Compound	Space group	System	Functional	Remark	Result
1T-Ta2CS2	P-3m1	sheet, 3 layers	HSE06+D3(BJ)	doubtful	work function Φ 5.6 eV
AuZr4N3	P6_3/mmc	neutral point defect V_Au, relative to the pure elements, supercell of 48 atoms	WC	doubtful: it includes the strain energy of another functional's geometry	E_f 2.2 eV
Ba2CuO3	Immm	Mo substituting for Cu, 1 in 5	DFT-PBEsol	-	density of electronic states g(E) within roughly 0.4 eV on either side of the Fermi level 0.236 states/eV per atom
GaIn2SbP2	C2/m	-	DFT (LDA)	doubtful: it includes the strain energy of another functional's geometry	E_mix (ref. In2GaSb3 and In2GaP3, both C2/m) 10.46 meV atom⁻¹
Ca4PBr5 (010)	C2/m	8.3 Å slab	DFT-PBEsol	-	calculated bandgap energy 1.8 eV
HgPd (001)	P2_13	5.2 Å slab	WC	doubtful: it includes the strain energy of another functional's geometry	surface formation energy 1.2 J m-2
Ir2VSe6	C2/m	-	DFT-r2SCAN	-	volumetric mass density 8.524 g/cm3; average nearest-neighbour interatomic distance 2.458 angstrom; lattice constant a 18.55 angstrom; lattice parameter b 3.664 angstrom; unit-cell parameter c 5.211 angstrom; β angle of the conventional unit cell 90.75 degrees
Co3Fe	Pm-3m	-	DFT-PBEsol	doubtful: the cell and its end members may not have kept one structure	enthalpy of mixing ΔH_mix with respect to pure Fm-3m iron and Fm-3m cobalt -4.691 meV atom⁻¹
Ni5FeP	P4/mmm	neutral point defect P_Ni (11-fold site), 28-atom supercell	DFT-r2SCAN	-	density of electronic states g(E) within roughly 0.4 eV on either side of the Fermi level 0.596 states/eV per atom; spin polarization ratio near the Fermi energy -30.59 %; total spin moment ms of the cell 19.31 μ_B; largest single-site spin moment (m_max) 3.381 μ_B
2H-tantalum disulfide	-	point defect Mo_Ta, substitution level 1/8	rev-vdW-DF2	doubtful: the cells may differ in a second way, such as a distortion that only some of them made, so their differences needn't come from the stated change	density of electronic states g(E) within roughly 0.4 eV on either side of the Fermi level 0.596 states/eV per atom
Sn2PdPt3La2 (11-20)	P3m1	4.6 Å slab	DFT-PBEsol	-	density of electronic states g(E) within roughly 0.2 eV on either side of the Fermi level 0.586 states/eV per atom
Cu4Zn	C2/m	-	DFT-r2SCAN	-	cell volume per atom 12 Å³/atom
NiMn2Cr (110)	P4/mmm	8.2 Å slab	optB88-vdW	doubtful: it includes the strain energy of another functional's geometry	surface formation energy 2.4 J m-2
Zn2AgZr (110)	Fm-3m	6.8 Å slab	r2SCAN+SOC	-	work function Φ 4.3 eV
HfNbCSn (11-20)	P6_3mc	8.1 Å slab	DFT-HSE06	-	density of electronic states g(E) within roughly 0.2 eV on either side of the Fermi level 0.372 states/eV per atom
GaAl5Ni4Pt2	Imm2	pair arrangement: intermediate	MS-PBEl	-	density of electronic states g(E) within roughly 0.4 eV on either side of the Fermi level 0.401 states/eV per atom